First-principles data

Within r2SCAN solubility by mass action in a pair-diffusion simulation, 34 nm of Si with 1×10²¹ cm⁻³ P on 5×10¹⁸ cm⁻³ B, after 0.003 s at 1130 °C is found to have a surface active concentration C_act of 23.7 10¹⁹ cm⁻³.